First-principles data

DFT-r2SCAN gives the 193Ir Mössbauer spectrum of IrAu2Zn8 [Immm] a QS(Ir) of -1.07 mm/s, a principal component of the electric field gradient at the iridium site of -6.64 ×10²¹ V/m² and an asymmetry parameter η of the Ir EFG tensor of 0.52.
HSE06+SOC gives Ag3VSe2S2 [No. 35] (remark: The electrons are so heavy that they may hop rather than move in bands, which the calculation assumes) a thermoelectric power of the undoped crystal parallel to the a axis at 900 K of 790 μV K⁻¹, a Sb (undoped, 900 K) of 812 μV K⁻¹ and an intrinsic c-axis thermopower at 900 K of 797 μV K⁻¹.
DFT-r2SCAN gives Ag2IrO4 [C2/m] a principal component of the electric field gradient at the iridium site of -10.1 ×10²¹ V/m², an asymmetry parameter η of the Ir EFG tensor of 0.51, an absolute value of the nuclear quadrupole coupling constant of iridium of 198 MHz and a highest NQR transition frequency for Ir of 103 MHz.
r²SCAN+rVV10 shifted to the HSE06 gap gives C7H9FO2 [C2/c] an Abbe's number of 12.
r²SCAN+SOC predicts that electron carriers in C3H3KO3 [No. 14] has a thermopower at 600 K for a doping level of 1e+18 cm⁻³ of -719 μV K⁻¹, a thermopower at 600 K for a doping level of 1e+19 cm⁻³ of -520 μV K⁻¹, a thermopower at 600 K for a doping level of 1e+20 cm⁻³ of -322 μV K⁻¹ and a thermopower at 600 K for a doping level of 1e+21 cm⁻³ of -135 μV K⁻¹.
DFT-r2SCAN predicts that Na6IrO6 [No. 148] has an absolute value of the nuclear quadrupole coupling constant of iridium of 0.511 MHz and a highest NQR transition frequency for Ir of 0.255 MHz.
r²SCAN+U predicts that La2MgMnO6 [R-3] (at 600 K) has a lattice heat conductivity of 1.7 W m-1 K-1, a κL (isotopically pure) of 1.7 W m-1 K-1, a lattice thermal conductivity κL for 100 nm grains of 1.6 W m-1 K-1, a thermal diffusivity of the lattice of 0.51 mm²/s, a CV per unit volume of 3.31 MJ/(m³ K) and a heat-capacity-weighted anharmonic phonon linewidth as a percentage of frequency of 6.5.
DFT-r2SCAN predicts that HgPdIr2O6 [No. 65] has an absolute value of the nuclear quadrupole coupling constant of iridium of 212 MHz and a highest NQR transition frequency for Ir of 109 MHz.
r²SCAN with independent particles and G0W0's gap, at 589 nm gives ceria (CeO2) (with r2SCAN cell and atomic positions) an optical index n of 2.61 and a linear birefringence of 0.000. Measurements on it find a refractive index of 2.42 (at 589 nm).
DFT-HSE06 predicts that KNa2HgF6 [No. 146] has a computed band gap of 0.8 eV.
r²SCAN+SOC predicts that LiFeAs [P4/nmm] has a magnetocrystalline anisotropy constant of 0.21 MJ/m³ and a magnetocrystalline anisotropy energy of 0.060 meV per magnetic atom.
r²SCAN with HSE06 band edges predicts that the point defect Ni_Ag in BaAgSF [No. 129] (remark: further charges may be stable) has a trap level Et − Ev (2+/+) of 0.20 eV.
r²SCAN+SOC gives Mn2Pt9As [P4/mmm] a magnetocrystalline anisotropy constant of -0.20 MJ/m³ and a magnetocrystalline anisotropy energy of -0.11 meV per magnetic atom.
r²SCAN+rVV10 with HSE06 band edges gives the point defect Hg_Sn in wurtzite-stannite Ag2HgSnSe4 (at the allowed chemical potentials that minimize its formation energy) a midgap formation energy of 1.32 eV.
r²SCAN+SOC gives Sr2MnSnO6 [No. 123] a magnetocrystalline anisotropy constant of -0.015 MJ/m³ and a magnetocrystalline anisotropy energy of -0.011 meV per magnetic atom.
r²SCAN+SOC predicts that C5H9GdN2O8 [No. 20] has a magnetocrystalline anisotropy constant of 0.055 MJ/m³ and a magnetocrystalline anisotropy energy of 0.090 meV per magnetic atom.
DFT-HSE06 gives AgFeO4 [No. 2] a computed smallest direct gap of 0.87 eV.
DFT-HSE06 gives F on O's site next to N on O's site in α-quartz SiO2 [P3221] (remark: F_O–N_O(0) is lower with its parts further apart) an E_bind (F_O^• + N_O′ ⇌ (F_O–N_O)^×, energy cost of separating the pair) of 1.58 eV.
r²SCAN+rVV10 gives RbY6C2Br12 [P-1] a computed band gap of 0.6 eV.
DFT-r2SCAN predicts that BaCaAl2 [No. 12] has an energy of cohesion of 3.07 eV atom⁻¹, a density of states at the Fermi level of 0.29 per eV per atom, an unenhanced Sommerfeld coefficient γ of 2.76 mJ/(mol K²) and a D_calc of 2.57 g/cm3.
r²SCAN+SOC predicts that La3Co4Al2 [No. 12] has a magnetocrystalline anisotropy constant of 0.41 MJ/m³, a magnetocrystalline anisotropy energy of 0.12 meV per magnetic atom, a magnetocrystalline anisotropy field μ₀H_A of 3.0 T, a magnetic hardness parameter of 2.11 and a theoretical limit of the magnetic energy product (BH)_max of 23 kJ/m³.
HSE06+SOC predicts that triclinic RuP4 has a S_undoped(900 K) of 13 μV K⁻¹.
DFT-r2SCAN gives ScAu2Zn2Ga2 [No. 166] an absolute value of the nuclear quadrupole coupling constant of gold of 120 MHz and a highest NQR transition frequency for Au of 60.2 MHz.
r²SCAN+SOC gives ZrRhPt6 [No. 123] a Rh orbital magnetic moment (spin quantization axis along c) of 0.054 μ_B, an orbital moment of Zr for a-axis magnetisation of -0.006 μ_B and an orbital moment of Rh for a-axis magnetisation of 0.104 μ_B.